Compound; Space group; Case; Method; Mean radial displacement of the defect's first coordination shell (positive outward) [angstrom]; Maximum host-atom displacement [angstrom]
HfTaC2; P4/mmm; neutral C vacancy (next to 4 Hf and 2 Ta), 32-atom cell; r2SCAN; 0.080; 0.142
GaAlAs2; P1; neutral Ga-on-Al antisite (site 1 of 2), 36-atom cell; PBE; 0.013; 0.014
Hf6NiSb2; P31m; neutral Sb vacancy, 27-atom cell; PBE; -0.046; 0.090
α-cristobalite SiO2; P41212; neutral Si vacancy, 24-atom cell; PBEsol; -0.212; 0.564
ordered SnS1.25Te0.75; Cm, monoclinic; neutral antisite tellurium on the tin sublattice (Te_Sn) (site 1 of 3), supercell size: 24 atoms; PBEsol; 0.049; 0.106
Al2CuNiPt; P3m1, trigonal; neutral vacant aluminum site (Va_Al) (next to 3 Al, 3 Cu, 2 Ni and 3 Pt), supercell size: 30 atoms; PBEsol; -0.032; 0.143
C15b SnCu4Mg; -; neutral vacant magnesium site (Va_Mg), supercell size: 24 atoms; PBEsol; -0.030; 0.179
ordered InP0.25As0.75; P3m1, trigonal; neutral vacant arsenic site (Va_As) (site 2 of 3), supercell size: 32 atoms; PBE; -0.147; 0.155
zinc blende ZnSe; -; neutral vacant selenium site (Va_Se), supercell size: 32 atoms; PBE; -0.114; 0.754
TiZrHfN3; P3m1, trigonal; neutral antisite zirconium on the titanium sublattice (Zr_Ti), +1.5% biaxial strain in the (0001) plane, 24-atom supercell; PBEsol; 0.052; 0.057
Ga2In2PAs3; R3m, rhombohedral; neutral vacant arsenic site (Va_As) (next to 4 Ga), supercell size: 32 atoms; PBEsol; -0.167; 0.629
VNbSnS6; Cm, monoclinic; neutral vacant sulfur site (Va_S) (next to 2 Sn and 1 V), supercell size: 27 atoms; PBE+D3(BJ); 0.124; 0.276